{"compound": "Pb₃SnF₄Br₄", "space_group": "Cm", "system": "-1.6% uniaxial deformation along [010]", "method": "r2SCAN+rVV10", "remark": "doubtful: the cells may differ in a second way, such as a distortion that only some of them made, so their differences needn't come from the stated change", "theoretical band gap Eg [eV]": 2.76}
{"compound": "ScAgZn2", "space_group": "F-43m", "method": "DFT-HSE06", "theoretical band gap Eg [eV]": 0.00}
{"compound": "MoTa₄Nb", "space_group": "P3m1", "method": "DFT-HSE06", "theoretical band gap Eg [eV]": 0.00}
{"compound": "GaInB₂N₄", "space_group": "Amm2", "method": "DD-RSH-CAM", "theoretical band gap Eg [eV]": 3.55}
{"compound": "AlIn₃As₃Sb", "space_group": "Pmm2", "method": "DFT-r2SCAN", "theoretical band gap Eg [eV]": 0.42}
{"compound": "Zn₃SnSe₄", "space_group": "R3m", "method": "CAM-B3LYP", "theoretical band gap Eg [eV]": 3.37}
{"compound": "Au₂Nb₃", "space_group": "I4/mmm", "system": "-1.5% uniaxial deformation along [100]", "method": "DFT-HSE06", "theoretical band gap Eg [eV]": 0.00}
{"compound": "Al₃Pd₂Nb", "space_group": "P4/mmm", "method": "DFT-HSE06", "theoretical band gap Eg [eV]": 0.00}
{"compound": "NbScSe₄", "space_group": "C2/m", "method": "optB88-vdW", "theoretical band gap Eg [eV]": 0.15}
{"compound": "Ga₃InBSb₅", "space_group": "R3m", "method": "DFT-HSE06", "theoretical band gap Eg [eV]": 0.00}
{"compound": "FeB-type hafnium monosilicide", "space_group": "Pnma", "method": "HSE12s", "theoretical band gap Eg [eV]": 0.00}
{"compound": "Mg2Bi2O7", "space_group": "C2/m", "system": "on the lattice of Mg2V2O7", "method": "DFT-HSE06", "theoretical band gap Eg [eV]": 2.25}